Formula & Symmetry & Functional & Remark & Result \\
\hline
In3GaPSb3 & Pm & DFT (PBEsol) & - & Hill-averaged shear modulus GH 22.46 GPa; aggregate Young's modulus Y (VRH) 58.36 GPa; VRH Poisson's ratio 0.299; HV (empirical estimate) 3.392 GPa; polycrystalline longitudinal sound velocity 3.779 km/s; S-wave velocity of the polycrystalline material 2.023 km/s \\
CaLiIn5 & P4/mmm & PET-MAD-S 1.6 (machine-learned potential) & - & Hill-averaged shear modulus GH 18.50 GPa; aggregate Young's modulus Y (VRH) 47.35 GPa; C11 60.80 GPa; C12 12.82 GPa; C13 29.64 GPa; C33 59.63 GPa \\
MgAg2SnS4 & I-4 & PET-OMAD-S (machine-learned potential) & - & Hill-averaged shear modulus GH 16.20 GPa; aggregate Young's modulus Y (VRH) 44.41 GPa; C11 69.66 GPa; C12 52.01 GPa; C13 50.33 GPa; C33 70.18 GPa \\
Pt2Br5ClI2 & Cm & rVV10 & - & Hill-averaged shear modulus GH 12.76 GPa; aggregate Young's modulus Y (VRH) 33.33 GPa; highest phonon frequency at q = 0 for the cell used in the calculation 240.9 1/cm; ΔE_mix vs. C2/m PtCl3I and C2/m PtBr3I 5.98 meV atom⁻¹; VRH Poisson's ratio 0.305 \\
MgCu2SiO3Se & Cm & DFT (PBEsol) & - & Hill-averaged shear modulus GH 19.68 GPa; aggregate Young's modulus Y (VRH) 53.42 GPa; VRH Poisson's ratio 0.357; polycrystalline longitudinal sound velocity 4.422 km/s; S-wave velocity of the polycrystalline material 2.083 km/s \\
VMnF6 & R-3 & PET-OMat-S (machine-learned potential) & not the ground state & Hill-averaged shear modulus GH 10.70 GPa; aggregate Young's modulus Y (VRH) 24.59 GPa; C11 27.71 GPa; C12 -10.42 GPa; C13 13.12 GPa; C33 50.79 GPa \\
LuCuO2 & R-3m & MACE-MPA-0 (machine-learned potential) & - & Hill-averaged shear modulus GH 42.59 GPa; aggregate Young's modulus Y (VRH) 115.2 GPa; C11 198.0 GPa; C12 71.83 GPa; C13 92.80 GPa; C33 280.9 GPa \\
RbKTl2Cl4 & P2/m & PET-MAD-S 1.6 (machine-learned potential) & - & Hill-averaged shear modulus GH 7.92 GPa; aggregate Young's modulus Y (VRH) 20.80 GPa; VRH Poisson's ratio 0.313; polycrystalline longitudinal sound velocity 2.640 km/s; S-wave velocity of the polycrystalline material 1.377 km/s; Debye temperature derived from elastic moduli 142.2 K \\
Ba2CaSeO6 & Fm-3m & PET-OMAD-S (machine-learned potential) & - & Hill-averaged shear modulus GH 71.81 GPa; aggregate Young's modulus Y (VRH) 179.1 GPa; C11 217.9 GPa; C12 67.93 GPa; C44 69.76 GPa; VRH Poisson's ratio 0.247 \\
Mg3IrAu2 & P4/mmm & MACE-MPA-0 (machine-learned potential) & - & Hill-averaged shear modulus GH 35.45 GPa; aggregate Young's modulus Y (VRH) 94.48 GPa; C11 128.3 GPa; C12 76.82 GPa; C13 85.09 GPa; C33 101.3 GPa \\
pyrite-type iridium(IV) oxide & - & PET-OMAD-S (machine-learned potential) & - & Hill-averaged shear modulus GH 152.9 GPa; aggregate Young's modulus Y (VRH) 394.6 GPa; C11 478.3 GPa; C12 231.4 GPa; C44 176.4 GPa; VRH Poisson's ratio 0.290 \\
CdGa2GeAs4 & I-42m & DFT-LDA & - & Hill-averaged shear modulus GH 37.96 GPa; aggregate Young's modulus Y (VRH) 96.05 GPa; C11 104.3 GPa; C12 50.76 GPa; C13 51.00 GPa; C33 99.46 GPa \\
LuNbSe4 & P2/c & PET-MAD-S 1.6 (machine-learned potential) & - & Hill-averaged shear modulus GH 27.48 GPa; aggregate Young's modulus Y (VRH) 72.91 GPa; highest phonon frequency at q = 0 for the cell used in the calculation 291.2 1/cm; VRH Poisson's ratio 0.327; polycrystalline longitudinal sound velocity 4.013 km/s; S-wave velocity of the polycrystalline material 2.036 km/s \\
Al3PAs2 & P63mc & GFN1-xTB (tight binding) & - & Hill-averaged shear modulus GH 31.04 GPa; aggregate Young's modulus Y (VRH) 80.88 GPa; C11 113.9 GPa; C12 52.96 GPa; C13 36.18 GPa; C33 137.0 GPa \\
Sr2Zn3Ge & R-3m & SevenNet-l3i5 (machine-learned potential) & doubtful: it relaxed to a cell whose proportions differ from the given one's by over 8% & Hill-averaged shear modulus GH 16.09 GPa; aggregate Young's modulus Y (VRH) 41.99 GPa; C11 71.53 GPa; C12 34.34 GPa; C13 28.28 GPa; C33 32.59 GPa \\
BaHfSbP & Cm & SevenNet-l3i5 (machine-learned potential) & - & Hill-averaged shear modulus GH 26.70 GPa; aggregate Young's modulus Y (VRH) 68.92 GPa; highest phonon frequency at q = 0 for the cell used in the calculation 304.0 1/cm; ΔE_mix vs. R-3m BaHfP2 and R-3m BaHfSb2 -14.46 meV atom⁻¹; VRH Poisson's ratio 0.291; polycrystalline longitudinal sound velocity 3.649 km/s \\